cyclohexaselenium (selenium), at 1.5 GPa; HSE06+D3; lattice constant c: 4.394 Å; density: 5.063 g/cm³; change in volume: -12.60 % [experiment: Se (rhombohedral Se6 (cyclohexaselenium), R-3) at ambient pressure: a = 11.362, c = 4.429 Å (293 K, X-ray diffraction), density 4.71 g/cm³ (293 K, X-ray density, X-ray diffraction)]
Cs₂RuF₆ (P3̄m1, no. 164); PBEsol (remark: doubtful); lattice constant c: 5.032 Å [experiment: a = 6.23, c = 5 Å (hexagonal, X-ray powder diffraction)]